Calculations on MgCd [P4/mmm, No. 123] (on the lattice of PdCd) with AM05 yield a DOS near E_F (about ±0.2 eV) of 0.281 states/eV per atom, a Drude plasma energy ħω_p averaged over directions of 8.821 eV, an ab-plane unscreened plasma frequency of 8.479 eV, a Drude ħω_p (c-axis component) of 9.468 eV, a ρ × λ (directional average) of 8.702 10⁻¹⁶ Ω m² and a bulk resistivity × MFP, basal plane of 9.379 10⁻¹⁶ Ω m².
Calculations on WTiSi3C5 [P3m1] (-1.6% uniaxial strain along [11-20]) with HISS (remark: doubtful: the cells may differ in a second way, such as a distortion that only some of them made, so their differences needn't come from the stated change) yield a DOS near E_F (about ±0.2 eV) of 0.135 states/eV per atom, a strain energy E_s of -0.336 meV/atom and a uniaxial stress (+ tensile, − compressive) of -4.474 GPa.
When unstrained MnGaGe (Cu2Sb type, P4/nmm) is measured, the ordered moment is 1.66 μB (for Mn, M(I) site). Calculations on MnGaGe [P4/nmm, No. 129] (-3.6% biaxial strain in the (100) plane, other dimensions held) with HISS yield a DOS near E_F (about ±0.2 eV) of 0.210 states/eV per atom, an electron spin polarization in an energy window around E_F of -1.74 % and a largest local spin magnetic moment μ_spin of 4.051 Bohr magnetons.
With r²SCAN+D3(BJ), we obtain for Y2In2S [R-3m, No. 166] (-1% biaxial strain in the (0001) plane) a DOS near E_F (about ±0.2 eV) of 0.561 states/eV per atom, a strain energy E_s of 1.486 meV/atom and a half-trace of the in-plane stress tensor (compression negative) of -0.941 GPa.
Calculations on RuPdGa2 [Fm-3m, No. 225] with DFT-r2SCAN yield a DOS near E_F (about ±0.2 eV) of 0.410 states/eV per atom, an average band velocity magnitude at E_F of 4.979 10⁵ m/s, a Drude plasma energy ħω_p averaged over directions of 5.330 eV and a ρ × λ (directional average) of 12.52 10⁻¹⁶ Ω m².
Calculations on Sc2Te [I4/mmm] (-1.5% biaxial strain in the (001) plane) with HISS yield a DOS near E_F (about ±0.2 eV) of 0.686 states/eV per atom, a strain energy E_s of 4.857 meV/atom and a half-trace of the in-plane stress tensor (compression negative) of -2.494 GPa.
With mBEEF, we obtain for InLaPt2Al2 [P-3m1, No. 164] a DOS near E_F (about ±0.2 eV) of 0.456 states/eV per atom.
With LDA (VWN), we obtain for TaNb5Ir2 [I4/mmm, No. 139] a DOS near E_F (about ±0.2 eV) of 0.844 states/eV per atom.